Simulation summary

TiO2, Al migration by the vacancy mechanism, anatase, on Ti's site, paired with a vacancy of Ti, charge -5 | RPA+ on r²SCAN's orbitals (remark: The guest and the vacancy have formal charges of one sign, so they may repel, and be kept together only by the definition; this method missed its lab check) | activation energy for migration in the (1 0 -1) plane 2.39 eV